(100) RbLi2F3 surface [I4/mmm, #139], d_slab = 3.9 Å by optPBE-vdW -> calculated energy band gap 5.29 eV
(010) TaVWSi6 surface [Fmm2, #42], d_slab = 4.0 Å by r2SCAN+D3(BJ)-ATM -> work function φ 4.42 eV